{"formula": "TiPd4", "sg": "I4/m, No. 87", "xc": "PBEsol", "frequency of the lowest Γ-point optical mode (negative values denote imaginary frequencies) [1/cm]": 125.0}
{"formula": "La2Ni2Ga", "sg": "C2/c, No. 15", "xc": "PBEsol", "frequency of the lowest Γ-point optical mode (negative values denote imaginary frequencies) [1/cm]": 61.63}
{"formula": "WFe5Al4", "sg": "P4/mmm, No. 123", "xc": "PBEsol", "frequency of the lowest Γ-point optical mode (negative values denote imaginary frequencies) [1/cm]": 84.90}
{"formula": "Ba4Bi2S", "sg": "C2/m, No. 12", "xc": "PET-OMat-S+D3(BJ) (machine-learned potential)", "frequency of the lowest Γ-point optical mode (negative values denote imaginary frequencies) [1/cm]": 40.51}